First-principles data

* In3GaAl4As8 in Pm, Si_As (site 6 of 8), 1-in-16 replacement: SCAN+rVV10 calculated widest gap near the Fermi level 1.024 eV, calculated gap between filled and empty levels 0.000 eV
* NbNi3, (0001)-oriented slab, thickness ~13 Å, V replacing the outermost Nb atoms: DFT-PBEsol magnetic moment 0.07 μB/atom
* IrIn2BiO8 in Cmmm, neutral O_i, 24-atom supercell: r2SCANh (remark: not the ground state) calculated gap between filled and empty levels 1.200 eV, net spin moment of the cell 4 μB, largest spin moment on one atom 0.989 μB
* In2Ga3AsSb4 in Imm2, neutral Ga-on-In antisite (next to 2 As and 2 Sb), 30-atom cell, from the pure elements: DFT-HSE06 (remark: doubtful: it includes the strain energy of another functional's geometry) formation energy -0.06 eV
* TaIrRhZn in I-4m2: PET-OMat-S (machine-learned potential) bulk modulus 229 GPa
* Rb2ZrBr6, (111)-oriented slab, approximately 12 Å thick, indexed in the unit cell of the ordered structure: DFT-HSE06 ionization potential 7.08 eV
* HgGa2Se2 in C2/m: DFT-HSE06 calculated band gap 1.79 eV
* Ca2YCu2 in P4/mbm: DFT-PBEsol density of states within about 0.4 eV of the Fermi level 0.766 states/eV per atom
* Rb4PtAs2 in R-3m, Sn_As, 1-in-8 replacement: DFT-PBEsol substitution energy 0.93 eV
* HgIn2PbI2Cl2 in Cm: DFT-r2SCAN density 5.690 g/cm³, mean distance to the nearest neighbour 3.088 Å, lattice constant a 13.69 Å, lattice constant b 4.529 Å, lattice constant c 9.956 Å, β of the conventional cell 114.5 °
* HfPtNiZn in I-4m2: HSEsol calculated band gap 0.00 eV
* BaSrMnO4 in I4mm, In_Mn, 1-in-4 replacement: DFT-HSE06 (remark: doubtful: the run may have ended in a false, metastable or unconverged electronic or spin state) calculated gap between filled and empty levels 0.000 eV